With r2SCAN+rVV10 with HSE06 band edges, we obtain for a S-on-O substitution (S$_{O}$) in beta-vanadium(V) oxide (position 2e, fractional coordinates 0.68, 0.25, 0.0, with the crystal's decomposition phases as atomic reservoirs) (remark: further charges may be stable) a formation energy at the VBM for charge state +4 of -4.28 eV, a formation energy at the VBM for charge state +3 of -1.56 eV, a formation energy at the VBM for charge state +2 of -0.11 eV, a formation energy at the VBM for charge state +1 of 2.08 eV and a formation energy at the VBM for charge state 0 of 4.44 eV. Calculations on the (110) surface of Ca2RhCuGa (Imm2) (ending in half a plane of Ga over Ca) with r2SCAN yield a mean in-plane tensile surface stress of 1.4 N/m. Calculations on a Tb-on-Mg substitution (TbMg) in orthorhombic magnesium germanium nitride (under the most favorable growth conditions for the defect) with r2SCAN with HSE06 band edges yield a defect formation energy E^f for a mid-gap Fermi level of 1.25 eV. Calculations on the (100) cubic double perovskite CrNbO$_{6}$Sr$_{2}$ surface (outermost layer Sr$_{2}$O$_{2}$, subsurface CrNbO$_{4}$, from the bulk band edges) with HSE06 yield an E$_{vac}$ − E$_{CBM}$ of 0.95 eV. With r2SCAN, we obtain for the dilute limit of Sn doping in IrO$_{8}$Ru$_{3}$ (Immm, No. 71) (remark: it replaces Ru; with a chemical potential of -1.38 eV for the replaced atom) an E$_{sol}$ relative to the pure solute element of -2.74 eV. Calculations on a F-on-Se antisite (FSe) in AgBaFSe (P4/nmm, No. 129) with HSE06 (remark: further charges may be stable) yield an ε(+1/−1) − E$_{v}$ of 1.32 eV and an E$_{c}$ − ε(+1/−1) of 0.95 eV. With r2SCAN, we obtain for a (100)-oriented surface of LaB$_{6}$ (lanthanum hexaboride) (Pm$\bar{3}$m, No. 221) (outermost layer half a layer of La, subsurface B) an E$_{vac}$ − E$_{F}$ of 3.68 eV. Experiment gives it a work function of 2.6 eV (single crystal, (100) face). With r2SCAN+rVV10 with HSE06 band edges, we obtain for a N-on-O substitution (NO) in Bi$_{2}$O$_{10}$Te$_{2}$W (C2/c, No. 15) (8f position, fractional coordinates 0.22, -0.0, 0.45, synthesis conditions most favouring the defect) a formation energy at the VBM for charge state +3 of 0.61 eV, a formation energy at the VBM for charge state +2 of 1.07 eV, a formation energy at the VBM for charge state 0 of 3.91 eV and a formation energy at the VBM for charge state -1 of 5.04 eV. Calculations on a Li-on-Cd substitution (LiCd) in CdInSbTe (R3m, No. 160) with r2SCAN+rVV10 with HSE06 band edges yield an ε(0/−1) − E$_{v}$ of 0.03 eV and an E$_{c}$ − ε(0/−1) of 0.78 eV. Calculations on an In vacancy (VIn) in Cu$_{2}$GaInO$_{4}$ (P$\bar{3}$m1, No. 164) (under the most favorable growth conditions for the defect) with r2SCAN with HSE06 band edges (remark: further charges may be stable) yield a defect formation energy E^f for a mid-gap Fermi level of 3.41 eV. With HSE06, we obtain for Se vacancy in Zn3BeSe4 (I-42m) an ε(+2/0) − E$_{v}$ of 1.34 eV, an E$_{c}$ − ε(+2/0) of 1.63 eV, an ε(0/−2) − E$_{v}$ of 2.70 eV and an E$_{c}$ − ε(0/−2) of 0.28 eV. With r2SCAN, we obtain for a neutral Ca vacancy (VCa) in CCTO (CCTO) (Ca-rich regime) a defect formation enthalpy ΔH$_{f}$ of 8.10 eV. With HSE06, we obtain for the (102) BaH$_{8}$Mg$_{2}$Os surface (P4$_{2}$/mmc, No. 131) (outermost layer half a layer of H, subsurface Ba, from the bulk band edges) an E$_{vac}$ − E$_{CBM}$ of 1.76 eV. With r2SCAN with HSE06 band edges, we obtain for an O-on-As substitution (OAs) in AsBe$_{2}$P$_{3}$Si$_{2}$ (C2, No. 5) a 0–0 transition energy for hole capture starting from charge state 0 of 1.34 eV, a lattice reorganization energy λ (h⁺ capture, initial q = 0) of 1.06 eV, a ⟨ħω⟩ (h⁺ capture, initial q = 0) of 24 meV, a lower bound to the Huang-Rhys S factor for hole capture at a centre in charge state 0 of 44.0 and a classical activation energy for non-radiative capture of a hole by the defect with charge 0 of 0.02 eV. With r2SCAN, we obtain for the (101) CaSi$_{2}$Zn$_{2}$ surface (I4/mmm, No. 139) (outermost layer Ca, subsurface Zn) an E$_{vac}$ − E$_{F}$ of 2.59 eV. Calculations on a neutral O vacancy (VO) in AlCaO$_{5}$Ta (C2/c, No. 15) (Wyckoff position 8f (0.19, 0.44, 0.91), in the O-rich limit) with r2SCAN yield a formation energy before geometry optimization of 6.92 eV and a variation of the total magnetic moment of 0.0 μ_B. With r2SCAN, we obtain for the (100) Mg$_{8}$Pd surface (I4/mmm, No. 139) (outermost layer Mg, subsurface 2 Mg) an E$_{vac}$ − E$_{F}$ of 3.27 eV. With r2SCAN+rVV10 with HSE06 band edges, we obtain for the Hf self-interstitial (Hf$_{i}$) in HfS$_{2}$ (hafnium disulphide) (R$\bar{3}$m, No. 166) (under the most favorable growth conditions for the defect) a defect formation energy E^f for a mid-gap Fermi level of -1.25 eV. With r2SCAN+rVV10, we obtain for GaCl (gallium monochloride) (C2/m, No. 12) an E$_{exf}$ of 10.8 meV Å⁻², an E$_{exf}$ per atom of 55 meV per atom, a single-layer ionisation potential of 4.88 eV, an electron affinity of an isolated layer of 3.89 eV and a monolayer thickness t (top to bottom atomic plane) of 3.42 Å. With r2SCAN, we obtain for an As–P defect pair (AsN–PN) in hexagonal gallium(III) nitride a lowest energy found relative to the nearest-neighbour configuration for defects 4.5 Å apart in charge state 0 of -0.09 eV. Calculations on the (001) O$_{3}$SrV surface (P2$_{1}$/m, No. 11) (outermost layer O, subsurface Sr) with r2SCAN+U yield an energy of occupied surface states above the valence band maximum of 0.12 eV and a mean in-plane tensile surface stress of 0.2 N/m. Calculations on a Ge–Ge defect pair (GeAl–GeAl) in alpha-aluminum oxide (R$\bar{3}$c, No. 167) with PBE0 (remark: some electrons of Ge_Al–Ge_Al(-4) may be the host's own; some electrons of Ge_Al(-3) may be the host's own) yield an association energy for Ge$_{Al}^{-3}$ + Ge$_{Al}^{-1}$ ⇌ (Ge$_{Al}$–Ge$_{Al}$)$^{-4}$ (> 0 is attractive) of -0.48 eV. With r2SCAN with HSE06 band edges, we obtain for the Ag self-interstitial (Ag$_{i}$) in Ag$_{4}$Rb$_{2}$S$_{3}$ (C2/m, No. 12) (under the most favorable growth conditions for the defect) (remark: further charges may be stable) a defect formation energy E^f for a mid-gap Fermi level of 1.02 eV. Calculations on a Li-on-Cd substitution (LiCd) in Cd$_{4}$S$_{5}$Zn (R3m, No. 160) (3a position (0, 0, 0.2), optimal growth conditions for forming this defect) with r2SCAN with HSE06 band edges (remark: further charges may be stable) yield a defect formation energy E^f for a mid-gap Fermi level of 0.30 eV.